Calculated properties

[r2SCAN+rVV10] HfO₂ glass, reaction Hf-O + H2O → Hf-OH + H-O of one molecule with one Hf-O bond, at one 2.2 Å bond picked as typical, with the attacked Hf bonded to 6 O, and the leaving O to 4 Hf at angles of 99°, 102° and 105° to the bond, at the transition state (remark: a learned potential made the glass; other bonds change too; the attacked bond doesn't fully break; a higher saddle may lie on the way): distance from the attacked Hf to the leaving O = 2.35 Å, distance from the attacked Hf to the molecule's O = 2.06 Å, distance from the molecule's O to the transferred H = 1.83 Å, distance from the leaving O to the transferred H = 1.01 Å